Simulation summary

We ran BEEF-vdW on the (10-10) face of Zr₃IrGa₅ in P-62m (11.5 Å slab) and found that its electron work function is 3.81 eV.

When the (11-20) surface of TiNbMo4Ru2 in R-3m (4.4 Å film) is calculated with hybrid DFT (HSE06), the electron work function is 4.39 eV.

We ran DFT (r2SCAN) on the (101) face of ordered Zr₂Ge₀.₅Si₀.₅ in P4/mcc (8.3 Å slab) and found that its electron work function is 3.34 eV.

When the (100) face of Y₂Co₂Zn in Immm (4.0 Å slab) is calculated with N12, the electron work function is 2.75 eV.

We ran v2-sregTM on the (10-10) face of PdPtSb₂ in P-3m1 (14.3 Å slab) and found that its electron work function is 4.66 eV.

When the (0001) face of CaIn₂Bi₂ in P6₃/mmc (9.2 Å slab) is calculated with r²SCAN+D3(BJ), the electron work function is 4.06 eV.

We ran DFT (r2SCAN) on the (100) face of BaZn₂Sb₂ in P4/nmm (10.1 Å slab) and found that its electron work function is 3.59 eV.

We ran TASK on the (100) face of LaScRhSi₂ in I-4m2 (4.2 Å slab) and found that its electron work function is 1.91 eV.

When the (100) face of Co₄Ni in C2/m (7.1 Å slab) is calculated with vdW-DF2, the electron work function is 4.46 eV.

When the (10-10) face of NbMoCo₄ in P-3m1 (8.1 Å slab) is calculated with HSEsol (remark: doubtful), the electron work function is 4.30 eV.

We ran BEEF-vdW on the (001) face of D011 nickel trialuminide (9.6 Å slab) and found that its electron work function is 4.20 eV.

When a 2D slab of Cu₂Sb₂S₅ in C2/m (layer count 2) is calculated with r²SCAN+D3(BJ), the electron work function is 5.97 eV.

We ran BLYP on the (110) surface of Mg3ScNi4 in P4/mmm (4.4 Å film) and found that its electron work function is 2.50 eV.

When the (010) surface of Zr2NiCu in P21/m (8.3 Å film) is calculated with DFT (r2SCAN), the electron work function is 3.85 eV.

We ran DFT (PBEsol) on the (010) surface of MnFe2Ga in Immm (6.0 Å film) and found that its electron work function is 4.56 eV.

We ran DFT (r2SCAN) on the (100) face of cobalt digermanide in C2/m (3.6 Å slab) and found that its electron work function is 4.21 eV.

When a film, in (100) orientation, of FeCo₂Pt (approximately 7 Å thick, with Mn on the outermost Fe sites) is calculated with DFT (r2SCAN), the electron work function is 4.57 eV.

When the (010) surface of HfSb2 in Pnnm (3.7 Å film) is calculated with DFT (PBEsol), the electron work function is 4.23 eV.

When the (11-20) face of Y₂SnC in R-3m (7.2 Å slab) is calculated with DFT (LDA) (remark: doubtful), the electron work function is 2.63 eV.

We ran DFT (r2SCAN) on the (110) face of CsCl-type ScZn (4.7 Å slab) and found that its electron work function is 3.78 eV.

We ran r²SCAN+rVV10 on the (110) face of WNi₂Cu in P4/mmm (7.5 Å slab) and found that its electron work function is 4.76 eV.

When the (110) face of TiNb₂Mn₃ in P4/mmm (4.2 Å slab) is calculated with DFT (PBEsol), the electron work function is 4.37 eV.

When the (11-20) face of tantalum monoarsenide in P6₃/mmc (10.0 Å slab) is calculated with DFT (PBEsol), the electron work function is 4.39 eV.

We ran vdW-DF-cx on the (100) surface of CaHf2Ir2 in I4/mmm (6.6 Å film) and found that its electron work function is 3.25 eV.

We ran optB86b-vdW on the (100) face of NbNiGe in Pnma (9.4 Å slab) and found that its electron work function is 4.87 eV.

When the (100) face of Ta₃Mo₈ in C2/m (11.3 Å slab) is calculated with SG4, the electron work function is 3.61 eV.

When the (11-20) face of Mg₃Ni₂In₂ in R-3m (11.2 Å slab) is calculated with rev-vdW-DF2, the electron work function is 4.30 eV.

We ran DFT (PBEsol) on the (100) face of Ba₃Pd₇In₂ in C2/m (14.0 Å slab) and found that its electron work function is 3.41 eV.

When the (100) face of HfCuSiAs in P4/nmm (5.4 Å slab) is calculated with rMS-RPBEl, the electron work function is 4.52 eV.

When the (001) face of Ti₅MnIr₆ in P2/m (13.2 Å slab) is calculated with DFT (r2SCAN) (remark: not the ground state), the electron work function is 4.48 eV.

When a (11-20) film of HfTiNi2 (about 8 Å thick (on the ordered crystal's own axes), with Pd for the outermost Ni) is calculated with DFT (r2SCAN), the electron work function is 4.17 eV.

When a sheet of Zr3TaS8 in R-3m (1 layer) is calculated with rVV10, the electron work function is 5.41 eV.